Computed values

According to hybrid DFT (HSE06), PbFCl-type CaHCl has a theoretical energy gap of 4.94 eV. At the DFT (r2SCAN) level, Zr2MnAl3 (P63/mmc) shows a theoretical energy gap of 0.00 eV. At the hybrid DFT (HSE06) level, SbSeI (F-43m) shows a theoretical energy gap of 1.84 eV. In the lab, SbSeI (Pnma) shows a band gap of 1.7 eV. According to r2SCAN+rVV10, BaTaO₂F₃ (P4/nmm) has a theoretical energy gap of 2.57 eV. According to hybrid DFT (HSE06), CsBiF4 (P-3m1) has a theoretical energy gap of 6.11 eV. According to hybrid DFT (HSE06), RbKNiP₂ (Cmcm) has a theoretical energy gap of 1.95 eV. At the DD-r2SCANH with spin-orbit coupling level, Rb₂CuAuBr₆ (C2/m) shows a theoretical energy gap of 1.33 eV. At the hybrid DFT (HSE06) level, orthorhombic perovskite CaZrS₃ shows a theoretical energy gap of 2.03 eV. According to DFT (r2SCAN), LaRh₂Cu₃ (P6/mmm) has a theoretical energy gap of 0.00 eV. According to HSEsol, Ra2SnBr3Cl3 (Pnma) has a theoretical energy gap of 4.51 eV. According to hybrid DFT (HSE06), RbAcS2 (P63/mmc) has a theoretical energy gap of 3.81 eV. According to r2SCAN+U, CsCoFeO4 (I-4) has a theoretical energy gap of 1.82 eV. According to hybrid DFT (HSE06), Rb₂MnSe₂ (Ibam) has a theoretical energy gap of 3.03 eV. According to r2SCAN+U, CrTi2O5 (Pmma) has a theoretical energy gap of 1.16 eV. According to hybrid DFT (HSE06), NaLiCO₃ (P-6) has a theoretical energy gap of 6.62 eV. At the hybrid DFT (HSE06) level, Ba₂Sr₂Cu₃FeO₈ (P-4m2) shows a theoretical energy gap of 2.65 eV.